crystal  symmetry  system  method  remark  substitution energy [eV]
Ge5Si9C2  Pm  In substituting for Si (site 4 of 9), 1 in 18  LDA  doubtful: it includes the strain energy of another functional's geometry  1.17
monoclinic CoCu7  P2/m, No. 10  Fe at the Cu position (site 4 of 5), site fraction 1/28  PBEsol  -  0.20
hexagonal As2Hf4PSb  P-6m2, No. 187  In at the Sb position, site fraction 1/4  PBEsol  doubtful  1.53
monoclinic SnTe8TiZr2  P2/m, No. 10  I at the Te position (next to 1 Sn, 1 Ti and 1 Zr), site fraction 1/16  LDA  doubtful: it includes the strain energy of another functional's geometry  -0.96
La4Ti3O12  R-3  Mn substituting for Ti (site 2 of 2), 1 in 6  r²SCAN  -  4.09
trigonal AsGa4In2P5  P3m1, No. 156  Pb at the Ga position (site 2 of 4), site fraction 1/16  PET-OMat-S (machine-learned potential)  -  1.52
2H delafossite AgAlO2  -  P at the O position, site fraction 1/16  HSE06  doubtful: it includes the strain energy of another functional's geometry  6.31
monoclinic SbSe4Y5  C2/m, No. 12  Cl at the Se position (site 2 of 2), site fraction 1/20  SevenNet-l3i5 (machine-learned potential)  -  0.98